Simulation summary

We ran rev-vdW-DF2 on HfZrPdS6 [P1] (remark: doubtful) and found that its electron effective mass is 0.40 m_0.
When tetragonal BeFe2Si [P4/mmm, #123] is calculated with PBEsol, the theoretical VBM–CBM gap is 0.00 eV.